Computed values

We ran r²SCAN on MoNiSi in P2₁/m and found that its CIELAB lightness is 77, its colour parameter a* is -1, its CIE b* is 6 and its CIELAB chroma C* is 6.